When the Vac<sub>Si</sub>–S<sub>C</sub> center in 4H-carborundum (4H polytype, charge 0, spin 1, on the hexagonal site of C and the hexagonal site of Si, about Cs symmetry, nucleus: Si with 4 C at 1.83 to 1.90 Å, 1.83 Å from the atom with the most spin, mean of 2 alike) is calculated with PBEsol on HSE06 geometries (remark: the isotropic part lacks core polarization), the ²⁹Si Fermi contact term is 9.70 MHz and the anisotropic ²⁹Si hyperfine constant b (A∥ = a + 2b) is -0.01 MHz. When Cd on Si's site in alpha-quartz SiO2 (P3221) (charge +1, spin 3/2, about C1 symmetry, nucleus: Si with 4 O at 1.59 to 1.66 Å, 3.78 Å from the atom with the most spin) is calculated with DD-PBE0 on HSE06 geometries (remark: a lower, rearranged state exists; the isotropic part lacks core polarization), the ²⁹Si Fermi contact term is 12.4 MHz and the anisotropic ²⁹Si hyperfine constant b (A∥ = a + 2b) is -0.44 MHz. When the P<sub>Si</sub>–F<sub>O</sub> center in sinoite (disilicon dinitride oxide) (charge -1, spin 1/2, about C1 symmetry, nucleus: Si with 1 O at 1.64 Å and 3 N at 1.66 to 1.76 Å, 3.42 Å from the atom with the most spin, mean of 2 alike) is calculated with DFT-HSE06 (remark: this charge is never the stable one; the isotropic part lacks core polarization), the ²⁹Si Fermi contact term is -29.9 MHz and the anisotropic ²⁹Si hyperfine constant b (A∥ = a + 2b) is -2.85 MHz. We ran DFT-HSE06 on As on Si's site next to Se on Si's site in diamond cubic Si (Fd-3m) (charge 0, spin 1/2, about C3v symmetry, nucleus: Si with 4 Si at 2.35 to 2.36 Å, 3.86 Å from the atom with the most spin, mean of 3 alike) (remark: probably depends on the cell's size; the isotropic part lacks core polarization) and found that its ²⁹Si Fermi contact term is -16.3 MHz and its anisotropic ²⁹Si hyperfine constant b (A∥ = a + 2b) is -0.74 MHz. When the Mg<sub>Si</sub>–Ge<sub>Si</sub> center in β-trisilicon tetranitride (charge -1, spin 1/2, about Cs symmetry, nucleus: Si with 4 N at 1.73 to 1.74 Å, 3.31 Å from the atom with the most spin, mean of 2 alike) is calculated with DD-PBE0 on HSE06 geometries (remark: the isotropic part lacks core polarization), the ²⁹Si Fermi contact term is 2.97 MHz and the anisotropic ²⁹Si hyperfine constant b (A∥ = a + 2b) is -0.58 MHz. We ran DD-PBE0 on HSE06 geometries on vanadium substituting for Hf in hafnium(IV) silicate (HfSiO<sub>4</sub>) (I4<sub>1</sub>/amd, tetragonal) (charge -1, spin 1, about Cs symmetry, nucleus: Si with 4 O at 1.62 to 1.63 Å, 2.85 Å from the atom with the most spin) (remark: the isotropic part lacks core polarization) and found that its ²⁹Si Fermi contact term is -0.89 MHz and its anisotropic ²⁹Si hyperfine constant b (A∥ = a + 2b) is -0.67 MHz. When interstitial Mn in zinc-blende SiGe (F-43m) (an ordered alloy, charge +1, spin 2, about C3v symmetry, nucleus: Si with 1 Mn at 2.40 Å and 4 Ge at 2.40 to 2.47 Å, 2.4 Å from the atom with the most spin) is calculated with DD-PBE0 on HSE06 geometries (remark: the isotropic part lacks core polarization), the ²⁹Si Fermi contact term is 15.6 MHz and the anisotropic ²⁹Si hyperfine constant b (A∥ = a + 2b) is 1.20 MHz.